Simulation summary

Formula; System; Method; Remark; Core-level Si 2p3/2 binding energy (from the vacuum level of the adsorbate-free surface, calibrated to one measured line) [eV]; Core-level Si 2p3/2 binding-energy shift (relative to the substrate's own line) [eV]
Br-terminated Si(100)-(2×1) (one Br per dimer atom); "surface Si atom (bonded to 3 Si, and to C of the adsorbate; 2.0 Å below the adsorbate-free surface's top heavy atom) beside reacted AlMe2Cl (split into CH3AlBrCl (with Br from the slab, with no bond to the surface) and CH3 (on Si)), coverage = 0.85/nm2"; HSE06 ΔSCF on r2SCAN+rVV10 geometries; "its lab check passed, but had no case like this; other products may be lower"; 104.89; 0.07
bare β-Si3N4(0001); "surface Si atom (bonded to 3 N, and to O of the adsorbate; 0.2 Å below the adsorbate-free surface's top heavy atom; one of 2 alike) beside intact adsorbed dicobalt hexacarbonyl tert-butylacetylene, coverage 0.67 per nm²"; HSE06 ΔSCF on r2SCAN+rVV10 geometries; "its lab check passed, but had no case like this; the surface is metastable, as it has a lower form; partly dissociated, with a bond stretched by over 18%; at best metastable, as a reacted form is lower; a bond of the surface opens"; 106.61; -0.20
Si0.5Ge0.5(100)-(2×1), with one Cl on each dimer atom; "surface Si atom (bonded to Cl and 2 Si, and to C of the adsorbate; 2.0 Å below the adsorbate-free surface's top heavy atom) beside reacted C2H4 (inserted into a surface Ge-Si bond), coverage 0.82 per nm²"; PBEsol ΔSCF on r2SCAN+rVV10 geometries; "one random arrangement of the alloy; other products may be lower"; 106.02; 0.65